Computed values

- Si(111):Cl with one Cl per top Si, etch step (*Si)3SiCl + Cl(g) → (*Si)2SiCl2 + *Si• (Cl• breaking the Si-Si back bond), surface unit cell of 1.15 nm²: rev-vdW-DF2//r²SCAN+rVV10 (remark: not checked against measurements; without the halogen atom's spin-orbit coupling) adsorption energy of the reactant in the initial state, negative when bound -0.40 eV, ΔE_rxn (separated reactants → product) -0.46 eV
- bare silicon (001) wafer surface, 2×1 reconstructed, reaction SiH3Cl(g) → SiH2Cl* + H* (dissociative adsorption) at the two atoms of one dimer (bare Ge and bare Ge), surface cell area 2.36 nm²: HSE06-D3(BJ)//r²SCAN+rVV10 (remark: not checked against measurements) ΔE_ads before reaction (negative if bound) -0.56 eV, reaction energy ΔE, separated reactants → product -1.83 eV
- α-cristobalite SiO2(101) with 4.9 single Si-OH groups per nm², reaction O-Si(SiCl3)Cl2* + H → O-Si(SiCl3)Cl* + HCl (ligand's removal by a hydrogen atom; following O-H* + Si2Cl6 → O-Si(SiCl3)Cl2* + HCl; the grafted Si is bonded to one O of the surface; SiCl3 = trichlorosilyl), surface cell area 1.63 nm²: ωB97M-V//r²SCAN+rVV10 with a CCSD(T) cluster correction (remark: not checked against measurements) ΔE_ads before reaction (negative if bound) 0.01 eV, ΔE_rxn from the separated reactants to the separated products 0.28 eV, reaction energy from separated reactants to adsorbed products, before desorption -0.04 eV, desorption energy of the gaseous product 0.32 eV